Calculated properties

According to rev-vdW-DF2, a neutral aluminum-on-ruthenium antisite defect in cubic Ru-Co-Al compound RuCoAl2 (space group Fm-3m, No. 225) (32-atom supercell, elemental reference states) (remark: doubtful: it includes the strain energy of another functional's geometry) has a defect formation energy of 1.12 eV.